Simulation summary

formula  system  method  remark  shift in the O K-edge absorption threshold with respect to the same atom without the defect [eV]  shift in the center of gravity of the O K-edge absorption relative to the same atom without the defect [eV]
a-InGaZnO (In:Ga:Zn = 1:3:2)  O atom (neighbours Ga at 1.88 Å (which has 4 O), Ga at 1.90 Å (4 O), Ga at 1.99 Å (5 O); 3.3 Å from the defect) at an O vacancy (charge +2; the missing O was bonded to 1 In, 1 Ga and 1 Zn; nearest metals Zn at 2.4 Å, In at 2.5 Å, Ga at 2.8 Å, Zn at 3.1 Å and Zn at 3.3 Å)  r2SCAN with a full core hole  such values missed their lab check; a learned potential made the glass  0.72  0.44
amorphous In-Ga mixed oxide with a molar In-to-Ga ratio of 3:1  O atom (neighbours Ga at 1.90 Å (which has 3 O), Ga at 2.14 Å (4 O), In at 2.19 Å (6 O), In at 2.37 Å (6 O); 2.61 Å from the defect) at an O vacancy (charge 0; the missing O was bonded to 1 In and 2 Ga; nearest metals Ga at 1.6 Å, Ga at 1.9 Å, In at 2.0 Å, Ga at 3.2 Å and In at 3.2 Å)  LAK with a full core hole on r2SCAN geometries  such values missed their lab check; a learned potential made the glass  -0.66  0.02
amorphous In-Ga mixed oxide with a molar In-to-Ga ratio of 1:1  O atom (neighbours Ga at 1.89 Å (which has 4 O), In at 2.05 Å (4 O), In at 2.10 Å (5 O); 2.53 Å from the defect) at an O vacancy (charge +2; the missing O was bonded to 3 In and 1 Ga; nearest metals In at 2.2 Å, Ga at 2.3 Å, In at 2.5 Å, In at 2.6 Å and Ga at 3.8 Å)  r2SCAN with half a core hole  such values missed their lab check; a learned potential made the glass  -0.39  -0.35
a-InGaZnO (In:Ga:Zn = 4:2:3)  O atom (neighbours Ga at 1.86 Å (which has 4 O), Ga at 1.90 Å (4 O), In at 2.18 Å (5 O); 2.46 Å from the defect) at an O vacancy (charge 0; the missing O was bonded to 3 In; nearest metals In at 1.6 Å, In at 2.0 Å, In at 2.2 Å, Ga at 3.0 Å and Zn at 3.2 Å)  r2SCAN with a full core hole  such values missed their lab check; a learned potential made the glass  -0.23  -0.03